DFT results

We ran r²SCAN on B at an interstitial site (Bᵢ) in monoclinic hafnium oxide (space group P2₁/c, monoclinic) (charge state +3) and found that its Bader charge on a single O atom at 1.4 Å from the defect centre is -1.49 e, its q_Bader(O) at 1.5 Å from the defect centre (mean of 2 atoms, lower-valued of 2 distinct sets there) is -1.48 e, its net Bader charge of one oxygen atom located 1.5 Å from the center of the defect, for the higher-valued of 2 kinds of site there is -1.44 e, its Hf Bader charge averaged over 2 atoms located 2.4 Å from the center of the defect is 2.60 e, its Bader charge on a single Hf atom at 2.6 Å from the defect centre is 2.62 e and its Bader charge on a single O atom at 3.0 Å from the defect centre is -1.35 e.